Simulation summary

[r2SCAN+rVV10] cubic La₂Hf₂O₇(110) covered by CsCl-type TiRe(110) (remark: this method failed a lab check: work of separation): work of separation = 1.30 J/m²
[r2SCAN+rVV10] orthorhombic Ru₂Si(010) covered by face-centered cubic Au(111): work of separation = 2.99 J/m², shortest distance across = 2.46 Å, contact potential = 0.199 eV
[r2SCAN+rVV10] rhombohedral Bi₂Se₃(0001) covered by cubic BaMoO₃(111) (remark: this method failed a lab check: work of separation): work of separation = 2.06 J/m²
[r2SCAN+rVV10] Rh(111) in contact with Sr₂TiO₄(001) (K2NiF4 structure) (remark: this method failed a lab check: a work of adhesion's change between two substrates): work of separation = 1.13 J/m², work of adhesion (at most twice the metal's surface energy) = 1.13 J/m², contact angle = 125 degrees